amorphous InGaZnO₄ with a low mass density of 5.53 g cm⁻³, Zn atom (bonded to 5 O; 3.58 Å from the defect) at an O vacancy holding one H (charge -1; as H on metal; the missing O was bonded to 2 In, 1 Ga and 1 Zn; nearest metals Zn at 1.6 Å, In at 2.0 Å, In at 2.7 Å, Ga at 3.3 Å and Zn at 3.4 Å); HSE06 on r2SCAN geometries (remark: such values missed their lab check; a learned potential made the glass; metals trap two of the electrons, and in HSE06 such forms are almost never as stable as charge +1; includes a lasting rearrangement of the glass); C_Q(⁶⁷Zn) 13.8 MHz